Computed values

MACE-MPA-0 (machine-learned potential) predicts that Li3SbS3 (R-3) (biaxially strained by -1% in the (0001) plane) has a total energy per atom referenced to zero strain of 0.758 meV/atom and a ⟨σ_∥⟩ (tension positive) of -0.611 GPa. Stillinger-Weber (force field) predicts that zincblende CdS (F-43m) (ε_[110] = +3%, uniaxial) has a total energy per atom referenced to zero strain of 6.969 meV/atom and a σ_uniaxial (tensile > 0) of 2.964 GPa. DFT (PBEsol) predicts that 21H-SiC ((0001) plane strained biaxially by +3%, remaining dimensions unchanged) has a total energy per atom referenced to zero strain of 32.93 meV/atom and a ⟨σ_∥⟩ (tension positive) of 15.93 GPa. r2SCAN meta-GGA predicts that β-MgMoO4 (C2/m) (uniaxial [100] strain of +4.5%, laterally clamped) has a total energy per atom referenced to zero strain of 11.83 meV/atom and a σ_uniaxial (tensile > 0) of 6.456 GPa. r2SCAN meta-GGA gives Rh3Co (Pm-3m) (ε_[110] = +1.5%, uniaxial) (remark: doubtful) a total energy per atom referenced to zero strain of 4.350 meV/atom and a σ_uniaxial (tensile > 0) of 3.706 GPa. r2SCAN meta-GGA predicts that Ga2Te5 (I4/m) (+1.12% [001]/[100] shear strain) has a total energy per atom referenced to zero strain of 0.208 meV/atom and a shear stress component of 0.181 GPa. DFT (PBEsol) predicts that Al3B2Sb5 (I-4m2) (-1.5% biaxial strain in the (001) plane) has a total energy per atom referenced to zero strain of 3.917 meV/atom and a ⟨σ_∥⟩ (tension positive) of -1.744 GPa. r2SCAN meta-GGA predicts that Pt4Ag3Sn (I4/mmm) (biaxially strained by -1.2% in the (110) plane) has a total energy per atom referenced to zero strain of 3.493 meV/atom and a ⟨σ_∥⟩ (tension positive) of -2.823 GPa. rev-vdW-DF2 gives SiP2O6F2 (P-3) ((0001) plane strained biaxially by +1.5%, remaining dimensions unchanged) a total energy per atom referenced to zero strain of 1.624 meV/atom and a ⟨σ_∥⟩ (tension positive) of 2.168 GPa. CHGNet 0.3.0 (machine-learned potential) gives Sc2Co3Ir3B4 (P6/mmm) (+3.38% [1-100]/[0001] shear strain) a total energy per atom referenced to zero strain of 2.411 meV/atom and a shear stress component of 2.114 GPa. r2SCAN meta-GGA gives wurtzstannite Cu2ZnSnS4 (biaxially strained by -2.4% in the (010) plane) a total energy per atom referenced to zero strain of 10.03 meV/atom and a ⟨σ_∥⟩ (tension positive) of -3.309 GPa. MACE-MPA-0 (machine-learned potential) predicts that ordered Hf0.5Ti0.5Si2 (F222) (biaxially strained by -1.2% in the (001) plane) has a total energy per atom referenced to zero strain of 4.613 meV/atom and a ⟨σ_∥⟩ (tension positive) of -4.117 GPa. rSCAN gives TlAlPo2 (I4/mcm) (biaxially strained by +4.5% in the (001) plane) a total energy per atom referenced to zero strain of 16.06 meV/atom and a ⟨σ_∥⟩ (tension positive) of 1.555 GPa. r2SCAN meta-GGA predicts that HfTiGe2O8 (Imm2) (+1.5% biaxial strain in the (001) plane, other dimensions held) (remark: doubtful: two programs disagree under PBEsol) has a total energy per atom referenced to zero strain of 6.438 meV/atom. MACE-MPA-0+D3(BJ) (machine-learned potential) predicts that Te2Se (P6_3mc) (ε_[0001] = +3%, uniaxial) (remark: doubtful: it relaxed to a cell whose proportions differ from the given one's by over 8%) has a total energy per atom referenced to zero strain of 1.403 meV/atom and a σ_uniaxial (tensile > 0) of 0.530 GPa. OFR2 predicts that AlAsSSe3 (P1) (ε_[010] = +0.8%, uniaxial) has a total energy per atom referenced to zero strain of 0.021 meV/atom and a σ_uniaxial (tensile > 0) of 0.118 GPa. MACE-MPA-0 (machine-learned potential) gives PbHfSiO5 (C2/c) (biaxially strained by -1.5% in the (100) plane) a total energy per atom referenced to zero strain of 6.104 meV/atom and a ⟨σ_∥⟩ (tension positive) of -4.783 GPa. DFT (PBEsol) gives InNbO4 (P2/c) (-2% biaxial strain in the (001) plane) a total energy per atom referenced to zero strain of 9.015 meV/atom and a ⟨σ_∥⟩ (tension positive) of -5.832 GPa. SevenNet-0 (machine-learned potential) predicts that MnGa4 (Im-3m) (+1% biaxial strain in the (110) plane) (remark: not the ground state) has a total energy per atom referenced to zero strain of 1.362 meV/atom and a ⟨σ_∥⟩ (tension positive) of 1.230 GPa. PET-MAD-S 1.6 (machine-learned potential) gives ordered PbS0.25Te0.75 (R-3m) (biaxially strained by -1.5% in the (0001) plane) a total energy per atom referenced to zero strain of 2.526 meV/atom and a ⟨σ_∥⟩ (tension positive) of -0.822 GPa. r2SCAN meta-GGA gives Sc2OS2 (P4/nmm) (biaxially strained by +1.2% in the (001) plane) a total energy per atom referenced to zero strain of 3.238 meV/atom and a ⟨σ_∥⟩ (tension positive) of 2.509 GPa. PET-OMat-S (machine-learned potential) gives Y2MnZrS6 (R3) (biaxially strained by +1.6% in the (10-10) plane) a total energy per atom referenced to zero strain of 3.017 meV/atom and a ⟨σ_∥⟩ (tension positive) of 1.325 GPa. SevenNet-0 (machine-learned potential) gives ordered CaNiSi0.75Ge0.25 (R3) (biaxially strained by +4.5% in the (0001) plane) a total energy per atom referenced to zero strain of 17.50 meV/atom and a ⟨σ_∥⟩ (tension positive) of 3.011 GPa. r2SCAN meta-GGA gives ordered Mg0.8Zn0.2Se0.2Te0.8 (Cm) ((001) plane strained biaxially by +2.25%, remaining dimensions unchanged) a total energy per atom referenced to zero strain of 8.830 meV/atom and a ⟨σ_∥⟩ (tension positive) of 1.928 GPa. DFT (PBEsol) gives SrCu2O4 (I4_1/a) (+2.4% [110]/[001] shear strain) a total energy per atom referenced to zero strain of 0.999 meV/atom and a shear stress component of 1.112 GPa. r2SCAN meta-GGA predicts that Sn5CdTe6 (C2/m) (uniaxial [010] strain of +3%, laterally clamped) has a total energy per atom referenced to zero strain of 6.261 meV/atom and a σ_uniaxial (tensile > 0) of 2.105 GPa. Stillinger-Weber (force field) gives ordered Cd0.5Hg0.5Se0.5Te0.5 (Pmm2) (biaxially strained by +3% in the (010) plane) a total energy per atom referenced to zero strain of 13.40 meV/atom and a ⟨σ_∥⟩ (tension positive) of 2.245 GPa. DFT (PBEsol) predicts that ordered Ge1.5Si1.5N4 (R3) (ε_[0001] = -3%, uniaxial) has a total energy per atom referenced to zero strain of 13.37 meV/atom and a σ_uniaxial (tensile > 0) of -13.10 GPa. r2SCAN+rVV10 predicts that SnSb2Te4 (R-3m) (+0.75% uniaxial strain along [1-100]) has a total energy per atom referenced to zero strain of 0.317 meV/atom and a σ_uniaxial (tensile > 0) of 0.421 GPa. PET-OMat-S (machine-learned potential) predicts that FeZn2Al6 (P-62m) (biaxially strained by -1% in the (0001) plane) has a total energy per atom referenced to zero strain of 1.503 meV/atom and a ⟨σ_∥⟩ (tension positive) of -1.595 GPa. HSE06 hybrid DFT predicts that La2Au6Al (P-3m1) (ε_[0001] = -1.6%, uniaxial) (remark: doubtful) has a total energy per atom referenced to zero strain of 1.275 meV/atom. PET-OMat-S (machine-learned potential) predicts that Rb2MnFeC6N6 (Fm-3m) (ε_[111] = -0.5%, uniaxial) has a total energy per atom referenced to zero strain of -0.017 meV/atom and a σ_uniaxial (tensile > 0) of -0.065 GPa.